Calculations on ZrH2I6 in No. 15 with r²SCAN+rVV10 yield a calculated SOC-corrected minimum direct gap of 1.81 eV.